Compound; Space group; Case; Method; Theoretical Eg [eV]
MgTi2Pt2; P4/mbm, No. 127; (100) slab, 3.8 Å thick film; HSE12s; 0.00